Simulation summary

At the r²SCAN + SOC level, Sc2Cr2C3 (C2/m) shows a magnetic anisotropy constant of 0.032 MJ/m³ and a magnetic anisotropy energy of 0.0083 meV per magnetic atom.